Calculated properties

According to r²SCAN, PbLa$_{2}$CoO$_{6}$ (space group No. 14) has a magnetization M of 0.00 Bohr magnetons per atom.
According to r²SCAN+U, CsCoAlF6 (space group C2/m) has a mean atomic volume of 14.6 Å^3/atom.
According to r²SCAN, BaHgSn (space group P63/mmc) has a G of 25 GPa and a Young's modulus of 61 GPa.
At the GGA-PBE level, U$_{5}$Ru$_{6}$Ge$_{6}$ (space group No. 229) shows a volumetric mass density of 11.95 g cm⁻³, an energy above the convex hull of competing phases of 148 meV per atom, a crystal binding energy relative to isolated atoms of 5.85 eV atom⁻¹ and a Fermi-level density of states of 1.61 per eV per atom.
According to GGA-PBE, CsI (space group Amm2) has a volumetric mass density of 0.91 g cm⁻³, an energy above the convex hull of competing phases of 152 meV per atom and a crystal binding energy relative to isolated atoms of 2.43 eV atom⁻¹. Experiment gives CsI (Pm-3m) a density of 4.525 g/cm³ (single crystal, 298 K) and a cohesive energy of 2.68 eV per atom.
At the GGA-PBE level, Pb$_{2}$HfO$_{4}$ (space group No. 14) shows a volumetric mass density of 7.99 g cm⁻³, an energy above the convex hull of competing phases of 43 meV per atom and a crystal binding energy relative to isolated atoms of 5.61 eV atom⁻¹.
According to r²SCAN+U, Li$_{2}$CrO$_{3}$ (space group No. 8) has a volumetric mass density of 3.74 g cm⁻³ and an energy above the convex hull of competing phases of 143 meV per atom.
At the r²SCAN+rVV10 level, NaOH (space group P4/nmm) shows a volumetric mass density of 2.19 g cm⁻³, an energy above the convex hull of competing phases of 31 meV per atom and a crystal binding energy relative to isolated atoms of 3.55 eV atom⁻¹. Measurements on NaOH (Cmcm) find a density of 2.03 g/cm³ and a cohesive energy of 999.75 kJ/mol (enthalpy of atomisation at 298 K).